Simulation summary

crystal	space group	case	functional	ionisation energy [eV]
rubidium hexafluorohafnate(IV)	P-3m1	(01-11) facet, terminated by 2 F, with F beneath, from the bulk band edges	r²SCAN	9.35
Cu2MgGeSe4 (101)	I-42m	terminated by a half-occupied layer of Mg, with Se beneath, from the bulk band edges	HSE	5.79
MgCdGe2P4 (001)	I-4	terminated by a half-occupied layer of P, with MgGe beneath, from the bulk band edges	r²SCAN	5.61
Ba2In5P5	Pnma	(001) surface, ending in Ba2InP over InP, In and P, from the bulk band edges	HSE	3.11